## (010) Hf3Pd2NiGaAl2 surface in Amm2, #38, 18.2 Å film
HISS results
density of states within about 0.2 eV of the Fermi energy: 0.328 states/eV per atom

## W2Mn4GeSi in P4/mmm
LDA results
computed E_gap: 0.00 eV

## K2ScSbTe4 in P2/m, #10
BLYP results
remark: doubtful: it includes the strain energy of another functional's geometry
E_form: -0.93 eV per atom

## AlB2 in P6/mmm, Mn substituting for Al, 1 in 24
PBEsol+SOC results
density of states within about 0.4 eV of the Fermi energy: 0.140 states/eV per atom
total spin magnetic moment of the cell: 2.278 μB
largest single-site spin moment (m_max): 2.121 μB
maximum absolute local orbital moment: 0.002 μB

## Cu2ZnCdGa2S6 in P1, #1
HSE06 results
Zn–neighbour distance averaged over the 4 closest atoms: 2.350 Å

## Mg2Pt in I4/mcm
r2SCAN results
density of states within about 0.4 eV of the Fermi energy: 0.291 states/eV per atom

## Mg3Ru3Ga2B in P31m, #157, Mn substituting for Mg, 1 in 9
HSE06 results
ΔE_sub: -0.20 eV

## (010) IrPdSi2 surface in Pmc21, #26, 6.1 Å film
r²SCAN+SOC results
density of states within about 0.2 eV of the Fermi energy: 0.259 states/eV per atom

## LaY3Pd12 in P4/mmm, #123, neutral interstitial Pd, 32-atom cell
r2SCAN results
largest displacement magnitude among host-lattice atoms: 1.171 Å

## (11-20) Ni2Ga2Al surface in P-3m1, #164, 8.0 Å film
HSE06 results
work function: 4.78 eV

## TaPt2, (001)-cut slab, about 8 Å thick ({11-20} on the underlying hexagonal axes), with Al for the outermost Ta
r2SCAN results
density of states within about 0.2 eV of the Fermi energy: 0.541 states/eV per atom

## YNiAl2 in Cmmm
MACE-MPA-0 (machine-learned potential) results
bulk modulus: 85 GPa

## SnS in P4/nmm, (001) surface, 11.5 Å film
PBEsol results
computed E_gap: 0.92 eV
expt.: bulk SnS (herzenbergite, Pnma): band gap = 1.1 eV (indirect)

## VRu2Si in P4/mmm, #123, Cr substituting for vanadium, 1 in 8
HISS results
spin polarization P close to the Fermi level: 93.22 %
largest single-site spin moment (m_max): 3.345 μB

## (11-20) Mg2Pd3Sn2 surface in R3m, #160, 11.2 Å film
optPBE-vdW results
work function: 4.41 eV

## Fe5Pt2PdNi2 in P4/mmm, #123
r2SCAN results
total magnetic moment per atom: 1.75 μB/atom

## 1T-VS2, Sn substituting for S, 1 in 18
HSE06+D3(BJ) results
remark: doubtful: it includes the strain energy of another functional's geometry
ΔE_sub: 0.26 eV

## VGe2 in P6222, #180
r2SCAN results
C33: 369.4 GPa
C44: 111.6 GPa
Poisson's ratio (Hill): 0.192
longitudinal sound speed in the polycrystalline material: 6.307 km s⁻¹
transverse sound velocity v_t of the polycrystalline aggregate: 3.893 km s⁻¹
Debye temperature (elastic): 525.3 K

## (110) HfIrCuAl surface in F-43m, #216, 4.4 Å film
HSE06 results
work function: 4.00 eV

## Sn2Pt3SSe9 in P3m1, #156, neutral vacant Se site (site 7 of 9), 45-atom cell, from the pure elements
rVV10 results
formation energy: 0.94 eV

## Hf3Si2 in P4/mbm, Co substituting for Si, 1 in 12
r2SCAN results
unit-cell parameter a: 6.993 Å
unit-cell parameter c: 3.660 Å
average nearest-neighbor distance at the 9-coordinate dopant site: 2.695 Å
lattice volume change on a per-atom basis: -0.227 %

## Ag2HgSnSe2Te2 in C2, #5
r2SCAN results
computed ε(lowest unoccupied) − ε(highest occupied): 0.056 eV

## TiCu2Al in Fm-3m, Ni substituting for Cu, 1 in 16
HSE06 results
density of states within about 0.4 eV of the Fermi energy: 0.304 states/eV per atom

## ordered Hf1.5Zr0.5Mn in P4/mmm, #123, neutral interstitial Hf, 24-atom cell
HISS results
density of states within about 0.4 eV of the Fermi energy: 0.507 states/eV per atom